Q: What does DFT-LDA give for monoclinic TaNbO5 (tantalum niobium oxide) (Cm, #8) (remark: doubtful: it includes the strain energy of another functional's geometry)?
A: The energy relative to the C2/m ordering with 0% unlike pairs is 1.188 meV atom⁻¹.